Calculated properties

Compound & Space group & Case & Theory & Remark & Result \\
\hline
ordered GaSe$_{0.25}$S$_{0.75}$ & P3m1, trigonal & - & GW (G₀W₀@PBE) & - & calculated electronic band gap 2.22 eV \\
ordered AlP$_{0.25}$As$_{0.5}$Sb$_{0.25}$ & Amm2, orthorhombic & - & PET-OMat-S (machine-learned potential) & - & lowest zone-center optical phonon frequency (negative if imaginary) 48.56 cm-1 \\
ZrTaSe4 & P-3m1 & - & r2SCAN+rVV10 & - & density of states N(E) averaged over approximately E$_{F}$ ± 0.2 eV 0.405 states/eV per atom \\
Mg7S3Se2Te2 & Imm2 & - & SevenNet-l3i5 (machine-learned potential) & - & average volume per atom 27.0 A^3/atom \\
In$_{4}$P$_{2}$NSb & Cm, monoclinic & - & PET-MAD-S 1.6 (machine-learned potential) & without LO-TO splitting & highest phonon wavenumber at q = 0 (without LO–TO splitting) 494 cm-1 \\
Mn$_{3}$PO$_{7}$ & R3m, rhombohedral & - & DFT (PBEsol) & - & total magnetic moment per atom 1.09 Bohr magnetons per atom \\
Fe$_{3}$Co$_{4}$PtPd$_{4}$ & Pmm2, orthorhombic & under biaxial strain of -0.75% in the (010) plane & EAM (force field) & - & average volume per atom 12.8 A^3/atom \\
Sn$_{2}$ScTaO$_{6}$ & Fm$\bar{3}$m, cubic & - & DFT (PBEsol) & - & hole effective mass m$_{h}$* harmonically averaged over directions 0.372 m₀ \\
ordered In$_{0.125}$Ga$_{0.875}$P & P3m1, trigonal & under biaxial strain of +1% in the (0001) plane & DFT-LDA & - & unit-cell edge length a 3.876 Å; cell parameter along the c axis 25.28 Å; mass per unit volume 4.295 g/cc; average nearest-neighbor distance ⟨d$_{NN}$⟩ 2.354 Å; shortest P–neighbor distance in the first coordination shell 2.331 Å; first-shell P bond distance (max.) 2.518 Å \\
TaNb$_{2}$P$_{3}$ & I4/mmm, tetragonal & - & LAK & - & density of states N(E) averaged over approximately E$_{F}$ ± 0.2 eV 0.722 states/eV per atom \\
In4GaBN6 & Cm & - & PET-MAD-S 1.6 (machine-learned potential) & - & average volume per atom 12.6 A^3/atom \\
ordered Ge$_{2.5}$Si$_{0.5}$N$_{4}$ & Pm, monoclinic & uniaxial [010] strain of -0.5% & HSE06@PBE & - & calculated minimum direct band gap 4.021 eV \\
CoCu & P4/nmm & - & WC & - & total magnetic moment per atom 0.73 Bohr magnetons per atom \\
Hf$_{3}$CN$_{2}$ & P$\bar{3}$m1, trigonal & under biaxial strain of +0.8% in the (0001) plane & DFT (PBE) & - & density of states N(E) averaged over approximately E$_{F}$ ± 0.2 eV 0.274 states/eV per atom; E$_{strain}$ 2.374 meV per atom; half-trace of the in-plane stress tensor (compression negative) 4.142 GPa \\
AgIn$_{4}$AuSn$_{4}$ & C2, monoclinic & under biaxial strain of +1.6% in the (010) plane & DFT (PBEsol) & - & unit-cell edge length a 6.527 Å; unit-cell parameter b 11.72 Å; cell parameter along the c axis 6.465 Å; mass per unit volume 8.320 g/cc; average nearest-neighbor distance ⟨d$_{NN}$⟩ 2.845 Å; shortest Ag–neighbor distance in the first coordination shell 2.847 Å \\
Fe$_{9}$PtPd$_{2}$ & P4/mmm, tetragonal & - & DFT (PBEsol) & - & E$_{f}$ 0.05 eV per atom \\